At the PBEsol+D3 level, the (11-20) surface of trigonal Ga3PAsSb [P3m1] (8.1 Å thick layer) shows an ionization energy of 4.8 eV.